{"formula": "Sr3Fe2O5", "sg": "Immm", "xc": "harmonic phonons in HSE06 (with PBEsol+U's Born charges)", "HSE06 rms displacement of Sr along one axis at 298 K [Å]": 0.077, "average vibrational frequency of Sr (HSE06) [cm⁻¹]": 142}
{"formula": "Sr6ScAl(BO3)6", "sg": "R-3", "xc": "harmonic phonons in HSE06 (as a correction to r2SCAN's)", "HSE06 rms displacement of Sr along one axis at 298 K [Å]": 0.082, "average vibrational frequency of Sr (HSE06) [cm⁻¹]": 136}